Computed values

Within DD-PBE0 + transition-state theory with r²SCAN prefactors, an O vacancy in amorphous In-Zn oxide (In:Zn = 1:2) (156-atom sample no. 5) (remark: a learned potential made the glass; not checked against measurements; the highest saddle's energy is only estimated) is found to have a log10(D [cm²/s]) (q = +2, T = 100 °C) of -15.7, a log10(D [cm²/s]) (q = +2, T = 200 °C) of -12.7, a log10(D [cm²/s]) (q = +2, T = 300 °C) of -10.7 and a log10(D [cm²/s]) (q = +2, T = 400 °C) of -9.4.

A C atom (bonded to H, 2 C and Hf; one of 5 alike) of intact adsorbed HfCp(NMe2)3 on HfO<sub>2</sub>(-111) (monoclinic, clean surface) (θ = 0.76 nm⁻²) was studied in r²SCAN+rVV10, where its C–H bond length equals 1.08 Å, its shortest C–C bond equals 1.41 Å, its C-C bond length (max) equals 1.42 Å, its C–Hf bond length equals 2.52 Å and its vertical position with respect to the top non-H surface atom prior to adsorption equals 4.0 Å.

One H2O molecule in methyl-terminated OSG (SiCOH) with Me/Si ≈ 0.67 (Si<sub>27</sub>C<sub>18</sub>O<sub>45</sub>H<sub>54</sub> cell) (single-cell bottleneck, center-to-nearest-atom distance 1.61 Å in the pristine glass, closest approach 2.07 Å between H and O, evaluated at the transition state) was studied in r²SCAN+rVV10 (remark: the glass is a bond-switching model; a lower path may be missing), where its harmonic wavenumber ν̃ of the highest-frequency guest mode in a rigid glass matrix equals 3860 cm⁻¹, its 2nd highest harmonic frequency from the guest-only partial Hessian equals 3700 cm⁻¹, its 3rd highest harmonic vibrational wavenumber of the guest in the rigid glass equals 1620 cm⁻¹, its 4th largest harmonic wavenumber of the guest species with the host immobilized equals 430 cm⁻¹, its 5th largest harmonic wavenumber of the guest species with the host immobilized equals 340 cm⁻¹ and its 6th largest harmonic wavenumber of the guest species with the host immobilized equals 190 cm⁻¹.

polar orthorhombic (Pca21) HfO2 with Mg on 3.12% of the cation sites and compensating vacancies on 1.56% of the O sites ((111) film at +2% biaxial strain, one quasi-random Hf31MgO63 cell, lowest unconstrained path found for polarization reversal in 32 formula units) was studied in DFT-PBEsol (remark: not checked against measurements; the path passes a structure below both polar states), where its ΔE<sub>sw</sub> (switching barrier) equals 22.6 meV per formula unit.

Al-terminated CsCl-type NiAl(100) with 16.0 O atoms per nm², deposited at random and annealed (mean over 2 configurations, 131 Å² surface unit cell) was studied in DFT-r2SCAN, where its mean Al-O nearest-neighbour distance for bonds between added atoms and the substrate equals 1.83 Å and its mean Ni-O nearest-neighbour distance for bonds between added atoms and the substrate equals 2.06 Å.

The reaction Sb (second layer) + Si (top layer) → Sb (top layer) + Si (second layer) (direct exchange between the top two layers; the two bonded atoms swap places directly, with no adatom or vacancy to help) on bare Si(001)-(2×1) surface, biaxial strain −3.0% (A = 2.22 nm² per surface cell) was studied in r²SCAN+rVV10 (remark: not checked against measurements), where its E<sub>rxn</sub> equals -1.35 eV.

Within LAK on r²SCAN geometries, an O atom (bonded to 1 In, 1 Ga and 1 Zn; 3.72 Å from the defect) at interstitial H (charge -1; as H on metal; nearest metals Ga at 1.6 Å, In at 2.2 Å, Zn at 2.5 Å, In at 3.4 Å and Ga at 3.5 Å) in amorphous multicomponent oxide with In, Ga and Zn cations in a mole ratio of 1:1:4 (remark: such values missed their lab check; a learned potential made the glass; usually not the lowest form at this charge; includes a lasting rearrangement of the glass) is found to have a C_Q (e²qQ/h) of ¹⁷O of 3.75 MHz.

the gas-phase reaction CuCp(PEt3) → CuCp + PEt3 was studied in r²SCAN-D4//PBE0-D3(BJ) (remark: this method missed its lab check), where its bond dissociation enthalpy (BDE) at 298 K equals 265.6 kJ/mol.

Within transition-state theory on rev-vdW-DF2//r²SCAN+rVV10, the reaction O-H* + Mo(MeCp)(CO)2(NO) → O-Mo(CO)2(NO)* + MeCpH (Mo(MeCp)(CO)2(NO) = dicarbonyl(methylcyclopentadienyl)(nitrosyl)molybdenum) at a full inhibitor layer of acetic acid (bound by AcOH + OH* → C2H3O2* + H2O; 5.4 per nm²), less one molecule per cell, on amorphous Al2O3 with 7.2 OH per nm² (1.11 nm² cell, gas at 10 Pa) (remark: not checked against measurements; a higher saddle may lie on the way; an unconfirmed saddle; one patch of a glass that a learned potential made; the reference layer relaxed to a lower form; the slab has a lower form; with estimated vibrations) is found to have a log₁₀ of the net reaction rate per surface site (s⁻¹) at 150 °C, side reactions ignored of -27.7, a log₁₀ of the net reaction rate per surface site (s⁻¹) at 250 °C, side reactions ignored of -22.8 and a log₁₀ of the net reaction rate per surface site (s⁻¹) at 350 °C, side reactions ignored of -19.5.

the gas-phase reaction Re(CF3)(CO)5 → Re(CF3)(CO)4 + CO was studied in a collision-limit estimate on ωB97M(2)//PBE0-D3(BJ) (remark: not checked against measurements), where its log10 of an upper bound on the high-pressure rate constant in s⁻¹ at 200 °C equals -1.9, its log10 of an upper bound on the high-pressure rate constant in s⁻¹ at 300 °C equals 1.5 and its log10 of an upper bound on the high-pressure rate constant in s⁻¹ at 400 °C equals 3.9.

Within LAK on r²SCAN geometries, an O atom (bonded to 2 Ga and 1 Zn; 3.26 Å from the defect) at interstitial H (charge +1; as a hydroxyl; nearest metals In at 2.4 Å, Ga at 2.5 Å, Ga at 2.6 Å, Ga at 2.8 Å and Ga at 3.0 Å) in amorphous multicomponent oxide with In, Ga and Zn cations in a mole ratio of 1:4:1 (remark: such values missed their lab check; a learned potential made the glass) is found to have a C_Q (e²qQ/h) of ¹⁷O of 5.26 MHz.

the gas-phase dissociative electron attachment e⁻ + Rh(dmae) → Rh⁻ + dmae (dmae: 2-dimethylaminoethoxo) was studied in B2GP-PLYP-D3(BJ)//ωB97X-D3(BJ) (remark: not checked against measurements; a ground state's spin is unsure; an atom's spin-orbit lowering may be too small), where its thermochemical threshold at 0 K equals 2.38 eV.

Within r²SCAN-D4//ωB97X-D3(BJ), gaseous PH(NMe2) (name: (dimethylamido)hydridophosphorus) (remark: not checked against measurements) is found to have a vertical ionization potential of 6.90 eV, an adiabatic IE of 6.81 eV, a vertical electron affinity EA_v of 0.04 eV, an adiabatic EA of 0.62 eV and an E(neutral) − E(anion) at the anion's equilibrium geometry of 1.04 eV.

Within LAK on r²SCAN geometries, an O atom (bonded to 2 In and 1 Ga; 3.69 Å from the defect) at an O vacancy holding one H (charge -1; as H on metal; the missing O was bonded to 2 In, 1 Ga and 1 Zn; nearest metals In at 1.6 Å, In at 2.0 Å, Zn at 2.2 Å, Ga at 3.3 Å and Ga at 3.4 Å) in amorphous InGaZnO4 (remark: such values missed their lab check; a learned potential made the glass; metals trap two of the electrons, and in HSE06 such forms are almost never as stable as charge +1; the sign means little, as η is near 1) is found to have a C_Q (e²qQ/h) of ¹⁷O of -3.68 MHz.

Within HSE06 + Boltzmann transport with a constant mean free path, La3Ir2 (R-3) (r2SCAN structure) (remark: the same calculation in r2SCAN missed its lab check; the structure isn't fully relaxed) is found to have an initial slope dρ_H/dB of the ordinary Hall resistivity for B ∥ a at 295 K (negative if electron-like) of -4.45 ×10⁻¹⁰ m³/C, a low-field ordinary R<sub>H</sub> (295 K, H ∥ c) of -10.9 ×10⁻¹⁰ m³/C and a direction-averaged ordinary low-field Hall coefficient R<sub>H</sub> at 295 K (negative for electrons) of -6.58 ×10⁻¹⁰ m³/C.

an added Zn atom in a-SiN:H (H content 20 at.%) (charge state q = 0, arithmetic mean over cells) was studied in r²SCAN+rVV10 on r²SCAN geometries (remark: not checked against measurements; the glass is a bond-switching model; a lower path may be missing; the guest binds to a flaw of the glass in some cells), where its migration energy barrier to a distance of 10 Å, referenced to the lowest site equals 2.33 eV.